interstitial oxygen in amorphous InGaZnO4 quenched at 270 K/ps, at a site where it rests at charge 0 as a peroxide ion, with O bonded to In at 2.18 Å, In at 2.21 Å, and O bonded to In at 2.11 Å
functional: HISS
remark: a learned potential made the glass; not checked against measurements, and a related check on crystals missed; a single hole may be bound too weakly; one site in one model
effective correlation energy U_eff: -1.52 eV